{"formula": "hydroxylated w-ZnO(0001) with a bridging OH coverage of 5.6 nm⁻²", "case": "surface O atom (bonded to H and 2 Zn; accepting an H bond from O; 0.2 Å above the adsorbate-free surface's top heavy atom) beside reacted ZnEt2 (split into C2H5Zn (on O) and C2H5 (on Zn)), coverage 0.92 × 10¹⁴ cm⁻²", "xc": "r2SCAN ΔSCF on r2SCAN+rVV10 geometries", "remark": "its lab check passed, but had no case like this; the slab has an unscreened polarization field; other products may be lower", "relaxation contribution to the O 1s chemical shift with respect to the substrate peak [eV]": 1.02}